First-principles data

Task: estimate the DFT-r2SCAN result for a pair made of a Li dopant on a Zn site and a N dopant on an O site in InGaZnO4 (space group No. 10) (with an ordered cation distribution, O site with local environment 2 Ga + 2 Zn, mean neighbour distance 2.03 Å, net spin moment 2 μB when the charge is +2 and 1 μB when it is +1, in a metastable geometry when it is +1) (remark: one charge is never the lowest (negative U); such values missed their lab check).
Answer: effective phonon energy ħΩ in charge state +2, along the +2/+1 configuration coordinate 20 meV, reorganisation energy λ for q = +1, starting at the q = +2 equilibrium geometry 1.33 eV, HR factor, q = +1, starting at the q = +2 geometry 43 and effective phonon energy ħΩ in charge state +1, along the +2/+1 configuration coordinate 27 meV